Calculated properties

MgZn2Br6 (C2/c) by r2SCAN+rVV10 shifted to the HSE06 gap -> absorption threshold for vertical transitions at α = 1 μm⁻¹ 4.39 eV, computed absorption onset energy minus bandgap 0.11 eV, absorption threshold for vertical transitions at α = 10 μm⁻¹ 5.43 eV, 589 nm absorption coefficient due to k-conserving transitions 0.00 per μm, theoretical maximum power conversion efficiency of a 0.5 μm thick solar cell from direct absorption 0.0 %
NiF2 (Pbcn) by r2SCAN+U shifted to the HSE06 gap -> absorption threshold for vertical transitions at α = 1 μm⁻¹ 6.23 eV, computed absorption onset energy minus bandgap 0.16 eV, absorption threshold for vertical transitions at α = 10 μm⁻¹ 6.54 eV, 589 nm absorption coefficient due to k-conserving transitions 0.00 per μm, theoretical maximum power conversion efficiency of a 0.5 μm thick solar cell from direct absorption 0.0 %
bronze-phase titania by r2SCAN shifted to the HSE06 gap -> absorption threshold for vertical transitions at α = 1 μm⁻¹ 4.58 eV, computed absorption onset energy minus bandgap 0.20 eV, absorption threshold for vertical transitions at α = 10 μm⁻¹ 4.80 eV, 589 nm absorption coefficient due to k-conserving transitions 0.00 per μm, theoretical maximum power conversion efficiency of a 0.5 μm thick solar cell from direct absorption 0.0 %
Li3SmTb2S6 (lithium samarium terbium sulfide) (C2/m) by r2SCAN shifted to the HSE06 gap (remark: 4f levels left out) -> absorption threshold for vertical transitions at α = 1 μm⁻¹ 3.72 eV, computed absorption onset energy minus bandgap 0.96 eV, absorption threshold for vertical transitions at α = 10 μm⁻¹ 3.79 eV, 589 nm absorption coefficient due to k-conserving transitions 0.00 per μm, theoretical maximum power conversion efficiency of a 0.5 μm thick solar cell from direct absorption 0.4 %
C12H17ClN4O (P-1) by r2SCAN+rVV10 shifted to the HSE06 gap -> absorption threshold for vertical transitions at α = 1 μm⁻¹ 4.06 eV, computed absorption onset energy minus bandgap 0.04 eV, absorption threshold for vertical transitions at α = 10 μm⁻¹ 4.07 eV, 589 nm absorption coefficient due to k-conserving transitions 0.00 per μm, theoretical maximum power conversion efficiency of a 0.5 μm thick solar cell from direct absorption 0.0 %
C21H21ClSn (R3) by r2SCAN+rVV10 shifted to the HSE06 gap -> absorption threshold for vertical transitions at α = 1 μm⁻¹ 4.50 eV, computed absorption onset energy minus bandgap 0.03 eV, absorption threshold for vertical transitions at α = 10 μm⁻¹ 4.53 eV, 589 nm absorption coefficient due to k-conserving transitions 0.00 per μm, theoretical maximum power conversion efficiency of a 0.5 μm thick solar cell from direct absorption 0.0 %
C12H13N3O5 (P-1) by r2SCAN+rVV10 shifted to the HSE06 gap -> absorption threshold for vertical transitions at α = 1 μm⁻¹ 4.10 eV, computed absorption onset energy minus bandgap 0.00 eV, absorption threshold for vertical transitions at α = 10 μm⁻¹ 4.11 eV, 589 nm absorption coefficient due to k-conserving transitions 0.00 per μm, theoretical maximum power conversion efficiency of a 0.5 μm thick solar cell from direct absorption 0.0 %
RaHI (P4/nmm) by r2SCAN+rVV10 shifted to the HSE06 gap -> absorption threshold for vertical transitions at α = 1 μm⁻¹ 4.87 eV, computed absorption onset energy minus bandgap 1.04 eV, absorption threshold for vertical transitions at α = 10 μm⁻¹ 5.30 eV, 589 nm absorption coefficient due to k-conserving transitions 0.00 per μm, theoretical maximum power conversion efficiency of a 0.5 μm thick solar cell from direct absorption 0.0 %
SrC4O4·3H2O (P-1) by r2SCAN+rVV10 shifted to the HSE06 gap -> absorption threshold for vertical transitions at α = 1 μm⁻¹ 4.07 eV, computed absorption onset energy minus bandgap 0.20 eV, absorption threshold for vertical transitions at α = 10 μm⁻¹ 4.69 eV, 589 nm absorption coefficient due to k-conserving transitions 0.00 per μm, theoretical maximum power conversion efficiency of a 0.5 μm thick solar cell from direct absorption 0.0 %
Cs2UOCl5 (I4mm) by r2SCAN+U shifted to the HSE06 gap -> absorption threshold for vertical transitions at α = 1 μm⁻¹ 4.48 eV, computed absorption onset energy minus bandgap 0.77 eV, absorption threshold for vertical transitions at α = 10 μm⁻¹ 5.45 eV, 589 nm absorption coefficient due to k-conserving transitions 0.00 per μm, theoretical maximum power conversion efficiency of a 0.5 μm thick solar cell from direct absorption 0.1 %
PbGeO3 (R-3) by r2SCAN shifted to the HSE06 gap -> absorption threshold for vertical transitions at α = 1 μm⁻¹ 4.46 eV, computed absorption onset energy minus bandgap 0.61 eV, absorption threshold for vertical transitions at α = 10 μm⁻¹ 4.88 eV, 589 nm absorption coefficient due to k-conserving transitions 0.00 per μm, theoretical maximum power conversion efficiency of a 0.5 μm thick solar cell from direct absorption 0.0 %
Ba2Co2ClF7 (P2_1/m) by r2SCAN+U shifted to the HSE06 gap -> absorption threshold for vertical transitions at α = 1 μm⁻¹ 5.93 eV, computed absorption onset energy minus bandgap 1.01 eV, absorption threshold for vertical transitions at α = 10 μm⁻¹ 6.97 eV, 589 nm absorption coefficient due to k-conserving transitions 0.00 per μm, theoretical maximum power conversion efficiency of a 0.5 μm thick solar cell from direct absorption 0.0 %